Computed values

| Compound | Case | Method | Remark | Result |
|---|---|---|---|---|
| the reaction MoCl4* → MoCl3* + Cl* on Mo(110) precovered with 10.7 O per nm² | 1.12 nm² cell | rev-vdW-DF2 | the layer has a lower arrangement that the search missed | d(Mo–Cl) at the transition state for the bond being cleaved 2.60 Å; imaginary frequency of the transition state (magnitude, rigid slab) 38 cm^-1; net charge on the adsorbate at the saddle point (Bader partitioning) -0.67 e; zero-point energy contribution to the forward activation barrier -0.01 eV |
| MoCl2_ads + H_ads → MoCl_ads + HCl_ads on the Si termination of hexagonal MoSi2(10-11) | - | rev-vdW-DF2 | the saddle is only one stage's, and another may be higher; the path may not begin at the reactant's pose; DFT didn't follow the whole path | d(Mo–Cl) at the transition state for the bond being cleaved 2.67 Å; TS Cl···H distance (bond formation) 1.51 Å; imaginary frequency of the transition state (magnitude, rigid slab) 472 cm^-1; net charge on the adsorbate at the saddle point (Bader partitioning) -0.19 e; zero-point energy contribution to the forward activation barrier -0.09 eV |
| surface reaction MoO(NH2)Cl(ads) → MoO(NH2)(ads) + Cl(ads) on the Mo/N-terminated (001) plane of β-Mo2N | - | rev-vdW-DF2 | - | d(Mo–Cl) at the transition state for the bond being cleaved 3.09 Å; imaginary frequency of the transition state (magnitude, rigid slab) 56 cm^-1; net charge on the adsorbate at the saddle point (Bader partitioning) -1.11 e; zero-point energy contribution to the forward activation barrier -0.02 eV |
| the reaction MoCl4* + SiCl3* → MoCl3* + SiCl4* on Si-terminated Mo3Si(110) | - | rev-vdW-DF2 | further bonds break past the saddle | d(Mo–Cl) at the transition state for the bond being cleaved 2.57 Å; TS Cl···Si distance (bond formation) 2.58 Å; imaginary frequency of the transition state (magnitude, rigid slab) 156 cm^-1; net charge on the adsorbate at the saddle point (Bader partitioning) -1.77 e; zero-point energy contribution to the forward activation barrier -0.02 eV |
| the reaction MoO2Cl* → MoO2* + Cl* on Si-terminated Mo5Si3(110) | - | rev-vdW-DF2 | the saddle is mainly another motion than the bond's breaking | d(Mo–Cl) at the transition state for the bond being cleaved 3.32 Å; imaginary frequency of the transition state (magnitude, rigid slab) 220 cm^-1; net charge on the adsorbate at the saddle point (Bader partitioning) -1.39 e; zero-point energy contribution to the forward activation barrier -0.03 eV |